Calculations on an O atom (bonded to 4 Zn; 3.15 Å from the defect) at interstitial H (charge +1; as a hydroxyl; nearest metals Zn at 2.6 Å, Zn at 2.6 Å, Zn at 2.7 Å, Zn at 3.1 Å and Ga at 3.4 Å) in Ga-Zn-O in the amorphous phase (Ga:Zn at. ratio 1:5) with HSE06 on r²SCAN geometries (remark: such values missed their lab check; a learned potential made the glass; includes a lasting rearrangement of the glass; the sign means little, as η is near 1) yield a ¹⁷O quadrupole coupling constant (C_Q) of -1.85 MHz.
With r2SCAN, we obtain for an O atom (bonded to 1 In and 2 Ga at 1.85 to 2.14 Å) in In-Ga-O in the amorphous phase (In:Ga at. ratio 2:1) (defect-free, quenched sample 3) (remark: such values missed their lab check; a learned potential made the glass) a ¹⁷O quadrupole coupling constant (C_Q) of -2.85 MHz and an EFG tensor asymmetry of 0.74.
Calculations on an O atom (bonded to 3 Ga; 3.66 Å from the defect) at interstitial H (charge +1; as a hydroxyl; nearest metals Ga at 2.4 Å, Ga at 2.4 Å, Ga at 2.8 Å, Zn at 2.9 Å and Ga at 3.0 Å) in non-crystalline In–Ga–Zn oxide with [In]:[Ga]:[Zn] = 1:4:1 with LAK on r²SCAN geometries (remark: such values missed their lab check; a learned potential made the glass) yield a ¹⁷O quadrupole coupling constant (C_Q) of 4.80 MHz.
Calculations on an O atom (bonded to 1 In, 1 Ga and 2 Zn; 3.23 Å from the defect) at interstitial H (charge -1; as H on metal; nearest metals Zn at 1.6 Å, In at 2.2 Å, Zn at 2.6 Å, Ga at 2.7 Å and Ga at 3.1 Å) in non-crystalline In–Ga–Zn oxide with [In]:[Ga]:[Zn] = 1:3:6 with r2SCAN (remark: such values missed their lab check; a learned potential made the glass; usually not the lowest form at this charge; includes a lasting rearrangement of the glass; the sign means little, as η is near 1) yield a ¹⁷O quadrupole coupling constant (C_Q) of 2.22 MHz and an EFG tensor asymmetry of 0.91.
Calculations on an O atom (bonded to 2 Ga and 1 Zn; 3.27 Å from the defect) at an O vacancy (charge +2; the missing O was bonded to 2 Ga and 1 Zn; nearest metals Zn at 1.8 Å, Ga at 2.0 Å, Ga at 2.4 Å, Ga at 3.0 Å and Zn at 3.2 Å) in Ga-Zn-O in the amorphous phase (Ga:Zn at. ratio 1:1) with r2SCAN (remark: such values missed their lab check; a learned potential made the glass) yield a ¹⁷O quadrupole coupling constant (C_Q) of 6.09 MHz and an EFG tensor asymmetry of 0.32.
Calculations on an O atom (bonded to 3 Ga; 3.04 Å from the defect) at interstitial H (charge -1; as H on metal; nearest metals Ga at 1.5 Å, Ga at 2.7 Å, Ga at 2.8 Å, Ga at 3.2 Å and Zn at 3.4 Å) in Ga-Zn-O in the amorphous phase (Ga:Zn at. ratio 5:1) with LAK on r²SCAN geometries (remark: such values missed their lab check; a learned potential made the glass; usually not the lowest form at this charge) yield a ¹⁷O quadrupole coupling constant (C_Q) of 5.32 MHz.
Calculations on an O atom (bonded to 3 Ga at 1.84 to 2.08 Å) (the lower in coupling of 2 such) in In-Ga-O in the amorphous phase (In:Ga at. ratio 1:5) (defect-free, quenched sample 8) with r2SCAN (remark: such values missed their lab check; a learned potential made the glass) yield a ¹⁷O quadrupole coupling constant (C_Q) of 4.65 MHz and an EFG tensor asymmetry of 0.37.
Calculations on an O atom (bonded to 4 In; 3.63 Å from the defect) at an O vacancy holding two H (charge +2; as one H on metal and a hydroxyl; the missing O was bonded to 4 In; nearest metals In at 1.9 Å, In at 2.4 Å, In at 2.5 Å, In at 2.9 Å and Zn at 3.5 Å) in In-Zn-O in the amorphous phase (In:Zn at. ratio 2:1) with HSE06 on r²SCAN geometries (remark: such values missed their lab check; a learned potential made the glass) yield a ¹⁷O quadrupole coupling constant (C_Q) of -2.47 MHz.
Calculations on an O atom (bonded to 2 In and 2 Zn; 3.28 Å from the defect) at interstitial H (charge -1; as a hydroxyl; nearest metals Ga at 2.5 Å, In at 2.6 Å, In at 2.7 Å, Zn at 2.8 Å and In at 2.8 Å) in non-crystalline In–Ga–Zn oxide with [In]:[Ga]:[Zn] = 3:1:1 with LAK on r²SCAN geometries (remark: such values missed their lab check; a learned potential made the glass; it may ionize in a larger cell; metals trap two of the electrons, and in HSE06 such forms are almost never as stable as charge +1) yield a ¹⁷O quadrupole coupling constant (C_Q) of 2.48 MHz.
With HSE06 on r²SCAN geometries, we obtain for an O atom (bonded to 3 In at 2.04 to 2.10 Å) in In-Zn-O in the amorphous phase (In:Zn at. ratio 1:2) (defect-free, quenched sample 5) (remark: such values missed their lab check; a learned potential made the glass; the sign means little, as η is near 1) a ¹⁷O quadrupole coupling constant (C_Q) of 4.50 MHz.
Calculations on an O atom (bonded to 3 Ga; 2.57 Å from the defect) at an O vacancy with one H 3.6 Å away (charge -1; as H on metal; the missing O was bonded to 2 Ga and 1 Zn; the metals nearest to the vacant site are Ga at 1.5 Å, Ga at 1.6 Å, Zn at 2.1 Å, Ga at 3.2 Å and Ga at 3.2 Å) in Ga-Zn-O in the amorphous phase (Ga:Zn at. ratio 2:1) with HSE06 on r²SCAN geometries (remark: such values missed their lab check; a learned potential made the glass; metals trap two of the electrons; includes a lasting rearrangement of the glass) yield a ¹⁷O quadrupole coupling constant (C_Q) of 5.29 MHz.
With HSE06 on r²SCAN geometries, we obtain for an O atom (bonded to 4 In at 2.11 to 2.32 Å) in non-crystalline In–Ga–Zn oxide with [In]:[Ga]:[Zn] = 2:3:1 (defect-free, quenched sample 5) (remark: such values missed their lab check; a learned potential made the glass) a ¹⁷O quadrupole coupling constant (C_Q) of 4.62 MHz.
Calculations on an O atom (bonded to 2 Ga and 1 Zn at 1.85 to 1.96 Å) in Ga-Zn-O in the amorphous phase (Ga:Zn at. ratio 1:2) (defect-free, quenched sample 7) with HSE06 on r²SCAN geometries (remark: such values missed their lab check; a learned potential made the glass) yield a ¹⁷O quadrupole coupling constant (C_Q) of 5.45 MHz.
Calculations on an O atom (bonded to 4 Zn; 2.91 Å from the defect) at interstitial H (charge -1; as H on metal; nearest metals Zn at 1.8 Å, Ga at 1.8 Å, Zn at 2.2 Å, Zn at 2.5 Å and Zn at 2.7 Å) in amorphous In-Ga-Zn oxide (In:Ga:Zn = 1:1:4) with r2SCAN (remark: such values missed their lab check; a learned potential made the glass; usually not the lowest form at this charge) yield a ¹⁷O quadrupole coupling constant (C_Q) of 1.72 MHz and an EFG tensor asymmetry of 0.47.
Calculations on an O atom (bonded to 2 In and 2 Zn; to 3 In and 2 Zn without the defect; 2.60 Å from the defect) at an O vacancy (charge 0; the missing O was bonded to 1 In, 1 Ga and 1 Zn; nearest metals Zn at 1.6 Å, Ga at 1.6 Å, In at 2.2 Å, Ga at 3.2 Å and Ga at 3.7 Å) in amorphous In-Ga-Zn oxide (In:Ga:Zn = 3:2:1) with r2SCAN (remark: such values missed their lab check; a learned potential made the glass) yield a ¹⁷O quadrupole coupling constant (C_Q) of 1.65 MHz and an EFG tensor asymmetry of 0.57.
Calculations on an O atom (bonded to 2 In and 1 Ga; 2.74 Å from the defect) at two interstitial H from a split H2 (charge 0; as one H on metal and a hydroxyl; the metals nearest to either H are In at 1.9 Å, In at 2.0 Å, In at 2.5 Å, In at 2.6 Å and In at 2.7 Å) in non-crystalline In–Ga–Zn oxide with [In]:[Ga]:[Zn] = 10:1:1 with LAK on r²SCAN geometries (remark: such values missed their lab check; a learned potential made the glass) yield a ¹⁷O quadrupole coupling constant (C_Q) of 4.44 MHz.
Calculations on an O atom (bonded to 3 Ga at 1.77 to 1.95 Å) in a-Ga$_2$O$_3$ (defect-free, quenched sample 8) with HSE06 on r²SCAN geometries (remark: such values missed their lab check; a learned potential made the glass) yield a ¹⁷O quadrupole coupling constant (C_Q) of 5.64 MHz.
Calculations on an O atom (bonded to 2 In and 2 Zn; 3.65 Å from the defect) at an O vacancy holding one H (charge +1; as H on metal; the missing O was bonded to 2 In and 2 Zn; nearest metals Zn at 1.8 Å, In at 2.2 Å, In at 2.2 Å, Zn at 2.9 Å and Zn at 3.5 Å) in amorphous In-Ga-Zn oxide (In:Ga:Zn = 5:1:3) with HSE06 on r²SCAN geometries (remark: such values missed their lab check; a learned potential made the glass) yield a ¹⁷O quadrupole coupling constant (C_Q) of 2.16 MHz.
Calculations on an O atom (bonded to 4 Zn; 2.95 Å from the defect) at an O vacancy holding one H (charge +1; as H on metal; the missing O was bonded to 4 Zn; nearest metals Zn at 1.9 Å, Zn at 2.0 Å, Zn at 2.1 Å, Zn at 2.1 Å and Zn at 3.5 Å) in amorphous In-Zn oxide (In:Zn = 1:5) with HSE06 on r²SCAN geometries (remark: such values missed their lab check; a learned potential made the glass) yield a ¹⁷O quadrupole coupling constant (C_Q) of 2.32 MHz.
Calculations on an O atom (bonded to 1 In, 1 Ga and 1 Zn at 1.85 to 2.09 Å) in amorphous In-Ga-Zn oxide (In:Ga:Zn = 2:1:3) (defect-free, quenched sample 4) with HSE06 on r²SCAN geometries (remark: such values missed their lab check; a learned potential made the glass) yield a ¹⁷O quadrupole coupling constant (C_Q) of -5.99 MHz.
Calculations on an O atom (bonded to 2 In and 2 Zn; 3.91 Å from the defect) at an O vacancy holding one H (charge +1; as H on metal; the missing O was bonded to 1 In and 2 Zn; nearest metals Zn at 1.7 Å, Zn at 1.9 Å, In at 2.2 Å, Zn at 3.3 Å and Zn at 3.5 Å) in In-Zn-O in the amorphous phase (In:Zn at. ratio 1:1) with r2SCAN (remark: such values missed their lab check; a learned potential made the glass) yield a ¹⁷O quadrupole coupling constant (C_Q) of -2.63 MHz and an EFG tensor asymmetry of 0.69.
With HSE06 on r²SCAN geometries, we obtain for an O atom (bonded to 4 In; 3.99 Å from the defect) at an O vacancy with one H 4.1 Å away (charge +1; as H on metal; the missing O was bonded to 4 In; the metals nearest to the vacant site are In at 2.2 Å, In at 2.3 Å, In at 2.5 Å, In at 2.7 Å and Zn at 2.9 Å) in amorphous In-Zn oxide (In:Zn = 5:1) (remark: such values missed their lab check; a learned potential made the glass) a ¹⁷O quadrupole coupling constant (C_Q) of 1.58 MHz.
Calculations on an O atom (bonded to 2 In, 1 Ga and 1 Zn; 2.60 Å from the defect) at an O vacancy holding one H (charge +1; as H on metal; the missing O was bonded to 1 In and 2 Ga; nearest metals Ga at 1.7 Å, Ga at 2.2 Å, In at 2.3 Å, In at 3.0 Å and Zn at 3.4 Å) in amorphous In-Ga-Zn oxide (In:Ga:Zn = 2:1:1) with r2SCAN (remark: such values missed their lab check; a learned potential made the glass; the sign means little, as η is near 1) yield a ¹⁷O quadrupole coupling constant (C_Q) of -3.19 MHz and an EFG tensor asymmetry of 0.92.
Calculations on an O atom (bonded to 1 In and 2 Ga; 2.65 Å from the defect) at interstitial H (charge +1; as a hydroxyl; nearest metals Ga at 2.2 Å, Ga at 2.4 Å, Ga at 2.7 Å, Ga at 2.7 Å and Ga at 2.8 Å) in amorphous In-Ga oxide (In:Ga = 1:2) with HSE06 on r²SCAN geometries (remark: such values missed their lab check; a learned potential made the glass; includes a lasting rearrangement of the glass) yield a ¹⁷O quadrupole coupling constant (C_Q) of 5.87 MHz.
Calculations on an O atom (bonded to 3 In and 1 Zn; to 4 In and 1 Zn without the defect; 3.03 Å from the defect) at an O vacancy with one H 3.5 Å away (charge -1; as H on metal; the missing O was bonded to 1 In and 3 Zn; the metals nearest to the vacant site are In at 1.6 Å, In at 1.8 Å, Zn at 2.0 Å, Zn at 3.6 Å and In at 3.9 Å) in amorphous InGaZnO4 (cooled at 270 K/ps) with LAK on r²SCAN geometries (remark: such values missed their lab check; a learned potential made the glass; metals trap two of the electrons, and in HSE06 such forms are almost never as stable as charge +1; includes a lasting rearrangement of the glass) yield a ¹⁷O quadrupole coupling constant (C_Q) of 3.68 MHz.
Calculations on an O atom (bonded to 1 In and 2 Ga; 2.86 Å from the defect) at interstitial H (charge -1; as a hydroxyl; nearest metals Ga at 2.4 Å, Ga at 2.7 Å, Ga at 2.7 Å, Zn at 2.7 Å and Zn at 2.7 Å) in non-crystalline In–Ga–Zn oxide with [In]:[Ga]:[Zn] = 1:3:2 with HSE06 on r²SCAN geometries (remark: such values missed their lab check; a learned potential made the glass; metals trap two of the electrons, and in HSE06 such forms are almost never as stable as charge +1; includes a lasting rearrangement of the glass) yield a ¹⁷O quadrupole coupling constant (C_Q) of 6.23 MHz.
With LAK on r²SCAN geometries, we obtain for an O atom (bonded to 1 In, 1 Ga and 1 Zn; to 1 In, 1 Ga and 2 Zn without the defect; 2.91 Å from the defect) at an O vacancy holding two H (charge +2; as one H on metal and a hydroxyl; the missing O was bonded to 1 In and 2 Zn; nearest metals Zn at 1.9 Å, Zn at 2.0 Å, In at 2.1 Å, In at 3.3 Å and Ga at 3.4 Å) in non-crystalline In–Ga–Zn oxide with [In]:[Ga]:[Zn] = 3:1:2 (remark: such values missed their lab check; a learned potential made the glass) a ¹⁷O quadrupole coupling constant (C_Q) of 4.11 MHz.
With r2SCAN, we obtain for an O atom (bonded to 3 In; to 4 In without the defect; 2.81 Å from the defect) at interstitial H (charge -1; as a hydroxyl; nearest metals Ga at 2.4 Å, In at 2.7 Å, In at 2.7 Å, In at 2.9 Å and In at 3.1 Å) in non-crystalline In–Ga–Zn oxide with [In]:[Ga]:[Zn] = 4:1:1 (remark: such values missed their lab check; a learned potential made the glass; metals trap two of the electrons, and in HSE06 such forms are almost never as stable as charge +1; includes a lasting rearrangement of the glass) a ¹⁷O quadrupole coupling constant (C_Q) of -2.60 MHz and an EFG tensor asymmetry of 0.86.
Calculations on an O atom (bonded to 3 In; 3.36 Å from the defect) at interstitial H (charge -1; as H on metal; nearest metals In at 1.9 Å, In at 2.0 Å, In at 2.8 Å, In at 3.3 Å and In at 3.6 Å) in a-In$_2$O$_3$ with r2SCAN (remark: such values missed their lab check; a learned potential made the glass; usually not the lowest form at this charge) yield a ¹⁷O quadrupole coupling constant (C_Q) of 5.81 MHz and an EFG tensor asymmetry of 0.43.
With r2SCAN, we obtain for an O atom (bonded to 2 Ga and 1 Zn at 1.80 to 2.00 Å) in non-crystalline In–Ga–Zn oxide with [In]:[Ga]:[Zn] = 2:1:2 (defect-free, quenched sample 6) (remark: such values missed their lab check; a learned potential made the glass) a ¹⁷O quadrupole coupling constant (C_Q) of 6.81 MHz and an EFG tensor asymmetry of 0.64.
With HSE06 on r²SCAN geometries, we obtain for an O atom (bonded to 4 In; 3.37 Å from the defect) at interstitial H (charge -1; as a hydroxyl; nearest metals Ga at 2.4 Å, In at 2.6 Å, In at 2.7 Å, In at 2.8 Å and In at 2.9 Å) in amorphous In-Ga oxide (In:Ga = 3:1) (remark: such values missed their lab check; a learned potential made the glass; metals trap two of the electrons, and in HSE06 such forms are almost never as stable as charge +1; includes a lasting rearrangement of the glass) a ¹⁷O quadrupole coupling constant (C_Q) of -2.39 MHz.
With LAK on r²SCAN geometries, we obtain for an O atom (bonded to 4 Zn; 2.81 Å from the defect) at an O vacancy with one H 3.2 Å away (charge -1; as H on metal; the missing O was bonded to 4 Zn; the metals nearest to the vacant site are Zn at 1.5 Å, Zn at 1.6 Å, Zn at 2.0 Å, Zn at 2.7 Å and Zn at 3.2 Å) in In-Zn-O in the amorphous phase (In:Zn at. ratio 1:3) (remark: such values missed their lab check; a learned potential made the glass; it may ionize in a larger cell; metals trap two of the electrons, and in HSE06 such forms are almost never as stable as charge +1) a ¹⁷O quadrupole coupling constant (C_Q) of -0.84 MHz.